Simulation summary

KVP2O7 (space group P2_1/c, monoclinic) | r²SCAN+U shifted to the HSE06 gap | onset of direct absorption at 1 per μm 3.27 eV | theoretical onset above band gap 0.04 eV | onset of direct absorption at 10 per μm 5.35 eV | direct absorption at 589 nm 0.00 per μm | efficiency of an ideal solar cell 0.5 μm thick by direct absorption 2.1 %
LaPt2Al (space group P6_3/mmc, hexagonal) | r2SCAN | absorption of a small sphere in water (400 to 700 nm) 18 μm²/μm³ | absorption of a small sphere in water (700 to 1350 nm) 6.6 μm²/μm³
InGeMoO6 (space group P42nm) | r²SCAN+U | Neel temperature 18 K | mean field temperature 24 K | Curie Weiss temperature -23 K | magnon bandwidth 13 meV | fastest magnon speed 8.6 km/s | slowest magnon speed 4.2 km/s
Cr4SnGeN2 (space group P-6m2, hexagonal) | r2SCAN | interband ε2 (0.5 eV) 27 | interband ε2 (0.75 eV) 31 | interband ε2 (1 eV) 36 | interband ε2 (1.25 eV) 31 | interband ε2 (1.5 eV) 28 | interband ε2 (2 eV) 25
BaAs2Te4 (space group Fdd2, orthorhombic) | r²SCAN+rVV10 | quadrupole coupling size (As) 106 MHz | highest NQR line (As) 53.4 MHz
Zr4C2PS (space group P-6m2, hexagonal) | r2SCAN | interband ε2 (3 eV) 14 | interband ε2 (5 eV) 9.7
ScMnGa (space group Imma, orthorhombic) | r2SCAN | volume 17 Å³ per atom
Mn5GaS8 (space group F-43m, cubic) | r2SCAN | mean Bader charge (Mn) 1.31 e | mean Bader charge (Ga) 1.30 e | mean Bader charge (S) -0.98 e